[ωB97X-D3(BJ)] transition state of the gas-phase oxidative addition IrCp(CO) + GeH4 → IrH(GeH3)Cp(CO), triplet path: Ge···H separation in the bond undergoing cleavage = 1.66 Å, order of the breaking germanium-hydrogen bond from Mayer analysis = 0.67, forming Ir–Ge bond length = 2.74 Å, Mayer bond order (MBO) of the Ir–Ge bond being formed = 0.35, forming Ir–H bond length = 1.80 Å, Mayer bond order (MBO) of the Ir–H bond being formed = 0.32
[r2SCAN] IrSi (No. 62), Re on the Ir site (Re_Ir), rich limits set by the pure elements or spontaneous vacancies, ignoring other compounds (remark: not checked against measurements): defect formation energy of dissolved Re, Ir-rich chemical potentials, bulk Re reference = 1.46 eV, defect formation energy of dissolved Re, Si-rich chemical potentials, bulk Re reference = 0.00 eV
[BEEF-vdW on rev-vdW-DF2 geometries] bare AlN(101̄0) surface, ordered monolayer of the phosphonic acid C6H2F5O3P (R-PO(OH)2 → RPO3H* + H*, R = pentafluorophenyl, H* on a surface anion), 4.32 molecules per nm², 2 per cell (remark: this kind of calculation missed its lab check; such changes were mostly too negative; protons moved, so the layer isn't quite the equation's product; the molecules pull a cation off the surface, and may etch it): vacuum level shift ΔE_vac on coating, excluding band bending = 1.01 eV
[ωB97M-V/SMD//B3LYP-D4] aqueous etching of the B–O linkage of the cluster B(OH)F-OSi(OH)₃, modelling borosilicate glass, by HF in combination with HCl, 3 further explicit waters, etchant at 1 mol/L, its parts already together, associative path (remark: this method missed its lab check; rough, as its top isn't a saddle): maximum Gibbs energy rise from the reactants or any on- or off-path minimum to a later transition state at 25 °C = 35.4 kJ/mol, log10 k (Eyring, per bond, k in s⁻¹, 25 °C, 1 M preassociated etchant) = 6.6
[RPBE on r2SCAN geometries] substitutional In on the Ni site in amorphous Ni₅₀Zr₅₀, mean over sites (remark: the same calculation in r2SCAN missed its lab check; a learned potential made the glass; only 1 site gave a value; sites were chosen for an easy hop of the host's atom): vacancy-assisted diffusion activation energy measured from the Ni self-diffusion value (difference of migration barriers, less the binding to the vacancy) = -0.44 eV
[r2SCAN-D4//ωB97X-D3(BJ)] gaseous RhBrCl2 (remark: a ground state's spin is unsure): triplet energy relative to the singlet state = -25.1 kJ/mol, energy of the quintet relative to the singlet = -11.3 kJ/mol
[DD-PBE0 on HSE06 geometries] monoclinic HfO2 (P21/c), Si on Hf's site next to interstitial Cu, charge 0, spin 1/2, about C1 symmetry, nucleus: Si with 3 O at 1.64 to 1.67 Å, 1 Cu at 2.16 Å and 1 Hf at 2.85 Å, part of the defect, 2.16 Å from the atom with the most spin (remark: the isotropic part lacks core polarization): ²⁹Si isotropic hf coupling (A_xx + A_yy + A_zz)/3 = -798 MHz, ²⁹Si anisotropic hyperfine parameter b (with A∥ = a + 2b) = -33.9 MHz
[r2SCAN] amorphous In-Zn-O with In:Zn = 1:2, O atom (bonded to 3 In; 3.57 Å from the defect) at an O vacancy (charge +2; the missing O was bonded to 3 In and 1 Zn; nearest metals In at 2.2 Å, Zn at 2.2 Å, In at 2.5 Å, In at 2.5 Å and Zn at 3.2 Å) (remark: not checked against measurements; a learned potential made the glass; includes a lasting rearrangement of the glass; without the cell's charged background, about 0.2 eV higher per unit of positive charge; with the core hole its sign may differ): O 1s binding energy shift without final-state effects, relative to the O average in the defect-free film = -0.14 eV, initial-state ΔBE(O 1s) vs. the same atom without the defect = 0.12 eV